Computed values

Task: estimate the B2GP-PLYP-D3(BJ)//ωB97X-D3(BJ) result for the gas-phase ion-pair formation e⁻ + GeH3(OMe) → GeH2(OMe)⁺ + H⁻ + e⁻ (remark: not checked against measurements).
Answer: thermodynamic threshold energy at 0 K 10.14 eV

Task: estimate the r2SCAN meta-GGA result for an In atom (neighbours O at 2.07, 2.07, 2.13, 2.22, 2.40 and 2.47 Å; nearest metal Ga at 3.11 Å; 4.64 Å from the defect) at an O vacancy (charge +1; the missing O was bonded to 1 In and 2 Ga; nearest metals Ga at 1.6 Å, Ga at 2.8 Å, In at 2.8 Å, In at 2.9 Å and Zn at 3.2 Å) in amorphous In-Ga-Zn oxide (In:Ga:Zn = 1:2:1) (remark: a learned potential made the glass; this form is never the stable one in HSE06).
Answer: atomic s spin population ρs in the PAW sphere 0.005 electrons, α minus β p-electron population in the atom's PAW sphere 0.000 electrons and d component of the site-projected spin magnetisation (PAW sphere) 0.000 electrons

Q: What does rev-vdW-DF2 give for SiH2OCH(CH2N(CH3)2)(CH3) on NiSi2(111) with Si termination?
A: The intramolecular Si–H bond length of the adsorbed species is 1.50 Å.

Task: estimate the PBEsol (partly with r²SCAN force constants) + T-matrix and Boltzmann transport result for a substitutional beryllium impurity at the aluminum site in wurtzite aluminum nitride (q = -1, defect density 1×10²⁰ cm⁻³, without phonon-carrier scattering, orientational average) (remark: the same calculation in r2SCAN missed its lab check on dopants that give free carriers; the defect's scattering is probably a little low).
Answer: κph at 300 K for a 20 nm phonon-boundary scattering length 30.9 W/mK, κph at 300 K for a 100 nm phonon-boundary scattering length 75.3 W/mK and κph at 300 K for a 1000 nm phonon-boundary scattering length 154 W/mK

Task: estimate the HSE06 hybrid DFT result for Cl on O's site in cubic Y2O3 (space group Ia-3) (in its lowest form at each charge) (remark: not checked against measurements).
Answer: E(+1/0) - E_VBM 4.91 eV, ∂(ε(+1/0) − E_VBM)/∂P 14 meV/GPa and pressure coefficient of the (+1/0) transition level relative to the conduction band, as depth below the CBM 15 meV/GPa

Task: estimate the GGA-PBEsol result for Au on Al's site paired with one Al vacancy in AuAl (space group P21/m) (cell with β = 92°) (remark: not checked against measurements).
Answer: complex binding energy for Al vacancy and Au on Al's site (positive means attraction) 0.08 eV

Q: What does HSE06 on r²SCAN geometries give for an O atom (bonded to 4 In; 2.91 Å from the defect) at interstitial H (charge -1; as a hydroxyl; nearest metals Zn at 2.3 Å, In at 2.6 Å, In at 2.8 Å, Zn at 2.9 Å and In at 2.9 Å) in amorphous 5:1:6 indium-gallium-zinc oxide (remark: such values missed their lab check; a learned potential made the glass; it may ionize in a larger cell; metals trap two of the electrons, and in HSE06 such forms are almost never as stable as charge +1)?
A: The oxygen-17 quadrupolar coupling C_Q is -3.60 MHz.

Q: What does r2SCAN meta-GGA give for polar orthorhombic Hf0.5Zr0.5O2 (space group 29) with cation-site La at 6.25% and compensating O vacancies on 1.56% of the O sublattice ((001) film, +1% biaxial strain, one Hf15Zr15La2O63 SQS) (remark: not checked against measurements)?
A: The theoretical band gap (counting any defect levels) is 3.95 eV.

Task: estimate the harmonic transition-state theory on r²SCAN+rVV10//rev-vdW-DF2 result for the elementary step MoBr2* → MoBr* + Br* on the Si termination of tetragonal MoSi2(112) at 12.1 nm⁻² O precoverage (1.24 nm² surface supercell) (remark: the same calculation in rev-vdW-DF2 missed its lab check on clean surfaces' barriers; the surface itself rearranges; a bond is so stretched that an adsorbate may be little more than its pieces; the layer has a lower arrangement that the search missed; the saddle has no imaginary mode on a rigid slab; may include a further rebuilding of the surface).
Answer: log10 kf(200 °C) in s⁻¹ 3.7, log10 kf(300 °C) in s⁻¹ 5.2 and log10 kf(400 °C) in s⁻¹ 6.3

Task: estimate the r²SCAN+rVV10 on r²SCAN geometries result for an extra Li atom in amorphous LaAlO3 (charge +1, mean over cells) (remark: not checked against measurements; a learned potential made the glass).
Answer: Em (10 Å, from lowest-energy site) 1.66 eV

Q: What does RPBE + a wind-force scattering model give for the exchange of a host Al atom with a neighboring Al vacancy in tetragonal copper dialuminide (space group No. 140) (2.85 Å hop along (0.18, 0.18, -0.5) in fractional coordinates) (remark: the same calculation in r2SCAN missed its lab check)?
A: The electron-wind coefficient K = Z*_wind ρ for current along the jump (negative for a push along the electron flow) is -114 μΩ cm.

Task: estimate the r²SCAN+rVV10 result for the reaction O(surface) + H2S(g) → S(surface) + H2O(g) on initially clean monoclinic HfO2(-111) with 5.3 O atoms per nm² replaced by S (surface unit cell of 1.31 nm²) (remark: not checked against measurements).
Answer: mean energy change of the reaction on going from zero to this coverage 0.14 eV and average ΔE of reaction over the coverage range from 3.1 per nm² to the present coverage 0.53 eV

Q: What does ωB97M-V//ωB97X-D3(BJ) give for the gas-phase ion-pair formation e⁻ + GaMe(NEt2) → Ga(NEt2)⁺ + CH3⁻ + e⁻ (remark: not checked against measurements)?
A: The thermodynamic threshold energy at 0 K is 8.20 eV.

Task: estimate the PBE0-D3(BJ) result for the gas-phase reaction Mg(NiPr2)2 → MgH(NiPr2) + iPrN=CMe2 (remark: not checked against measurements).
Answer: reaction enthalpy change, ΔH_rxn (298 K) 137.3 kJ/mol and reaction entropy change at 298 K, 1 bar 197 J/(mol K)

Task: estimate the r2SCAN meta-GGA result for Cl substituting for Cu at the coincidence interface of Al-terminated θ-CuAl2(001) with Ti(0001) (interfacial solute density of one atom per 1.08 nm², 3:15 surface cells in coincidence at 15°, titanium layer strained by 0.1% and -3.6%) (remark: not checked against measurements; an idealized interface, with no sites tried inside the Ti; the partner has distorted; the host has moments that may be an artifact; the interface was relaxed in a higher electronic state; the solute relaxes over 1 Å off that site).
Answer: solute segregation energy to the energetically preferred site from a substitutional site in bulk CuAl2 (negative if bound) -2.42 eV

Task: estimate the r2SCAN meta-GGA result for self-localized holes in the peroxide configuration (q = +2) in an amorphous In-Zn-O network with 1 In to every 5 Zn (charge +2, as a peroxide ion, with O bonded to Zn at 2.00 Å, Zn at 2.00 Å, Zn at 2.08 Å, and O bonded to Zn at 2.09 Å, Zn at 2.14 Å, Zn at 2.41 Å) (remark: a learned potential made the glass; the holes would rather be in the valence band).
Answer: d(O–O) 1.516 Å, harmonic frequency of the defect's highest localized mode with the host clamped 795 1/cm and average net Bader charge on that O -0.71 e

Task: estimate the r2SCAN meta-GGA result for an O atom (bonded to 3 In; 2.42 Å from the defect) at interstitial H (charge +1; as a hydroxyl; nearest metals In at 2.5 Å, In at 2.6 Å, In at 2.7 Å, In at 2.8 Å and In at 3.0 Å) in amorphous In2O3 (a-In2O3) (remark: not checked against measurements; a learned potential made the glass; without the cell's charged background, about 0.2 eV higher per unit of positive charge; with the core hole its sign may differ).
Answer: ΔEB(O 1s, initial state) with respect to the pristine-film O average -0.16 eV and change in the atom's initial-state O 1s binding energy on introducing the defect -0.02 eV

Q: What does GGA-PBEsol give for rutile TiO2 with 1 Ti replaced by Pb and 1 oxygen vacancy in a supercell of 8 formula units (most stable of the configurations tested, unstressed, monoclinic Cm, axes as in ideal rutile with a ≤ b) (remark: the same calculation in r2SCAN+rVV10 missed its lab check; the rutile cell is partly reconstructed; the cell is polar, so this may be a frozen ferroelectric's response; undoped rutile TiO2 comes out much too soft)?
A: The soft-mode frequency along the a axis is 126 1/cm, the polar soft-mode frequency ωSM along b is 126 1/cm, the wavenumber of the soft transverse optical phonon polarised along c is 149 1/cm, the fractional soft-mode contribution to ε_ion along a is 0.14, the Δε_soft/ε_ion along b is 0.14 and the soft-mode fraction of the ionic dielectric tensor component ε_ion,cc is 0.54.

Q: What does r²SCAN + SOC + Boltzmann transport with a constant mean free path give for fluorite-type lanthanum dihydride (space group No. 225) (r²SCAN geometry) (remark: the same calculation in r2SCAN missed its lab check)?
A: The ordinary Hall effect (OHE) coefficient at 295 K (weak field, negative for electrons) is -0.142 ×10⁻¹⁰ m³/C.

Q: What does r²SCAN on HSE06 geometries give for a vacancy on the carbon sublattice adjacent to a vacancy on the carbon sublattice in 3C-silicon carbide (3C, q = +1, S = 1/2, approx. Cs point group)?
A: The sum of C atomic spin populations is 0.35 electrons and the sum of Si atomic spin populations is 0.65 electrons.

Task: estimate the RPBE on rescaled rev-vdW-DF2 geometries result for S substituting for one Si atom at a depth of 4.5 Å in Si-terminated CoSi2(111) (remark: the same calculation in rev-vdW-DF2 missed its lab check on pure metals; the thin clean slab is slightly more stable with its upper planes slid).
Answer: S-for-Si substitutional energy with μ(S) = E(H2S, gas) − E(H2, gas) and μ(Si) = E(solid Si) per atom 1.42 eV and E_segr from a like site at 6.1 Å depth to this site (negative if exothermic) 0.01 eV

Task: estimate the r²SCAN + SOC + Boltzmann transport with a constant relaxation time result for Ir2Al9 (space group P21/c) (r2SCAN structure, axes a < b < c) (remark: the same calculation in r2SCAN missed its lab check on Hall coefficients for a constant mean free path; a component's sign depends on the scattering that is assumed).
Answer: ordinary RH at 295 K (low-field limit, directional average, negative if electron-like) 0.674 ×10⁻¹⁰ m³/C

Q: What does DLPNO-CCSD(T)/CBS//B3LYP-D4 plus ωB97M-V/SMD solvation give for the reaction Si(OH)2(CH3)(OSi(OH)3) + HF → SiF(OH)2(CH3) + Si(OH)4 in aqueous solution (un-ionized molecules at 1 M in pure water, without explicit solvation) (remark: checked against only a few measurements; the continuum hydrates HF too weakly)?
A: The ΔG at 25 °C is -33.5 kJ/mol.

Q: What does harmonic transition-state theory on optB88-vdW//rev-vdW-DF2 give for the reaction cyclo[C(CH2CH3)CH2CHCHCHCH]* → PhEt* + H* on Mo(111) (PhEt: ethylbenzene) (remark: the same calculation in rev-vdW-DF2 missed its lab check on barriers)?
A: The log10 kf(200 °C) in s⁻¹ is 10.1, the log10 kf(300 °C) in s⁻¹ is 10.6, the log10 kf(400 °C) in s⁻¹ is 11.0 and the log10 of the backward rate constant in site⁻¹ s⁻¹ at 300 °C and unit coverages is 5.1.

Task: estimate the HSE06 + transition-state theory with r²SCAN prefactors result for vacant O site in amorphous In–Ga–Zn oxide (In:Ga:Zn = 1:3:2) (remark: a learned potential made the glass; not checked against measurements).
Answer: σ(Ea) of the defect diffusivity across samples, q = +2, T = 100–400 °C 0.22 eV

Q: What does r²SCAN+rVV10 give for butane adsorbed on bare Cu(111) (coverage 1.14 per nm², intact)?
A: The shortest adsorbate-surface H(ads)···Cu(surf) contact (non-bonded) is 2.37 Å and the largest change in carbon-hydrogen bond length on adsorption is 0.010 Å.

Q: What does a collision-limit estimate on ωB97M(2)//PBE0-D3(BJ) give for the gas-phase reaction Se(NMe2) → Se + NMe2 (remark: not checked against measurements)?
A: The upper-limit estimate of log10(k∞ / s⁻¹) at T = 200 °C is -11.0, the upper-limit estimate of log10(k∞ / s⁻¹) at T = 300 °C is -6.2 and the upper-limit estimate of log10(k∞ / s⁻¹) at T = 400 °C is -2.8.

Task: estimate the DD-r²SCAN result for a substitutional fluorine impurity at the oxygen site adjacent to a vacancy on the zinc sublattice in wurtzite zinc oxide (space group No. 186) (most stable geometry for each charge state) (remark: not checked against measurements).
Answer: E(+1/0) - E_VBM 0.86 eV, ∂(ε(+1/0) − E_VBM)/∂P -22 meV/GPa and pressure coefficient of the (+1/0) transition level relative to the conduction band, as depth below the CBM 37 meV/GPa

Q: What does GGA-PBEsol give for Ta migration by the interstitial mechanism in diamond cubic Si (space group Fd-3m) (path: the lowest for long-range travel, charge +1) (remark: the same calculation in r2SCAN missed its lab check)?
A: The lowest principal value of the migration dipole tensor, P_saddle − ⟨P_ground⟩ with the ground state averaged over its orientations (positive when it dilates the lattice) is 3.1 eV, the intermediate principal value of the saddle-point elastic dipole tensor relative to the orientation-averaged ground state (positive = expansive) is 6.0 eV and the largest principal value of the saddle-point elastic dipole tensor relative to the orientationally averaged ground-state dipole tensor (positive for lattice expansion) is 13.4 eV.

Task: estimate the ωB97M-V//r²SCAN+rVV10 result for the reaction Al(Me2amd)* + F* + H(Me2amd)(g) → Al(Me2amd)2* + HF(g) (Me2amd = N,N'-dimethylacetamidinate) at the added Al atom (originally bonded to 5 F) on α-AlF3(01-12) with one added AlF3 unit (1.92 nm² cell) (remark: not checked against measurements; a state may be metastable).
Answer: ligand-uptake reaction energy -0.22 eV

Task: estimate the r²SCAN+rVV10 result for the reaction Si-H* + SiH3Me → Si-SiH2Me* + H2 (SiH3Me = methylsilane) on Si0.5Ge0.5(100)-2×1 surface with one hydrogen atom bonded to each end of every dimer (1.22 nm² surface unit cell) (remark: this method missed its lab check on barriers; one random arrangement of the alloy; other bonds change too).
Answer: ETS − EIS, with the adsorbed state as initial state (IS) 2.22 eV and TS energy relative to separated reactants 1.97 eV

Task: estimate the DD-PBE0 on HSE06 geometries result for a vacancy on the hafnium sublattice in tetragonal hafnium silicate (space group No. 141) (charge +2, spin 1, about C2 symmetry, nucleus: Si with 4 O at 1.62 to 1.63 Å, 3.38 Å from the atom with the most spin) (remark: the state is in doubt; the isotropic part lacks core polarization).
Answer: isotropic hyperfine constant a(²⁹Si) 1.60 MHz and anisotropic ²⁹Si hyperfine constant b (A∥ = a + 2b) -0.30 MHz